Calculated properties

Q: What does r²SCAN+rVV10 give for the band of the O-H stretch of hydrogen-bonded OH bonded to Mo and Si (one mode per cell) at the reacting site before the step O-H* + O-MoOCl3* → (O)2MoOCl2* + HCl (earlier: MoOCl4 binds at O-H and loses Cl as HCl) on amorphous SiO2 slab bearing 4.1 OH per square nanometer of surface (A_cell = 1.5 nm²) (remark: not checked against measurements; one small patch, and a learned potential made the glass)?
A: The infrared intensity (per cell, field normal to the surface) is 110 km/mol.

Task: estimate the r²SCAN+rVV10 result for the band of the symmetric Sn-H stretch of SnH3 bonded to Si (one mode per cell) at the reacting site after the step SnH4(g) → SnH3* + H* (at an adatom and the nearest rest atom (bare Si and bare Si)) on clean Si(111) surface in its 2×2 reconstruction with adatoms (A_cell = 1.5 nm²) (remark: not checked against measurements; the product may have lower forms).
Answer: infrared intensity (per cell, field normal to the surface) 41 km/mol

Q: What does GGA-PBEsol give for the band of the free N-H stretch of hydrogen-bonded NH2 bonded to Hf and Si (the lower in wavenumber of 2 such; one mode per cell) at the reacting site before the step N-H* + N-Hf(NH2)3* → (N)2Hf(NH2)2* + NH3 (earlier: HfCl4 binds at N-H and loses Cl as HCl, then NH3 replaces the grafted group's Cl with NH2, releasing HCl (three times)) on β-Si3N4(0001) with 6.0 NH2 and 6.0 NH per nm² (1.5 nm² cell) (remark: not checked against measurements)?
A: The infrared intensity (per cell, field normal to the surface) is 3.4 km/mol.

Q: What does GGA-PBEsol give for the band of the Ti-N stretch of N bonded to two C and Ti (one mode per cell) at the reacting site after the step Ti(NMe2)4 → Ti(NMe2)3* + NMe2* on clean Ru(0001) surface (A_cell = 1.0 nm²) (remark: not checked against measurements; the product may have lower forms)?
A: The infrared intensity (per cell, field normal to the surface) is 12 km/mol.

Task: estimate the rev-vdW-DF2 result for the band of the Si-O stretch of OH bonded to Si (the higher in wavenumber of 2 such; one mode per cell) at the reacting site after the step O-H* + Hf(NMe2)4 → O-Hf(NMe2)3* + HNMe2 on 4H-SiC(0001), with one OH on each top Si atom (1.0 nm² cell) (remark: not checked against measurements; an idealized termination; the product may have lower forms).
Answer: infrared intensity (per cell, field normal to the surface) 9.2 km/mol

Q: What does rev-vdW-DF2 give for the band of the rock of CH3 bonded to C (mixed with the skeletal bend at CH bonded to two C and N; the 7th highest in wavenumber of 8 such; one mode per cell) at the reacting site after the step SiH3(NiPr2) → SiH3* + NiPr2* on clean Mo(110) surface (A_cell = 1.1 nm²) (remark: not checked against measurements; the product may have lower forms)?
A: The infrared intensity (per cell, field normal to the surface) is 0.9 km/mol.

Task: estimate the GGA-PBEsol result for the band of the Al-O stretch of O bonded to three Al and Hf (mixed with the Al-O stretch of OH bonded to Al; one mode per cell) at the reacting site after the step O-H* + HfCl4 → O-HfCl3* + HCl on hydroxylated α-Al2O3(1-102), with 4.1 terminal OH and 4.1 bridging OH per nm² (1.2 nm² cell) (remark: not checked against measurements; the product may have lower forms; less sure, as it couples to atoms that were held).
Answer: infrared intensity (per cell, field normal to the surface) 20 km/mol

Task: estimate the GGA-PBEsol result for the band of the rock of CH3 bonded to Al (2 modes per cell) at the reacting site after the step O-H* + O-AlMe2* → (O)2AlMe* + CH4 (earlier: AlMe3 monomer binds at O-H and loses Me as CH4) on amorphous InGaZnO4 slab bearing 6.9 OH per square nanometer of surface (A_cell = 1.2 nm²) (remark: not checked against measurements; one small patch, and a learned potential made the glass; another conformer than in r2SCAN+rVV10; the product may have lower forms).
Answer: infrared intensity (per cell, field normal to the surface) 8.8 km/mol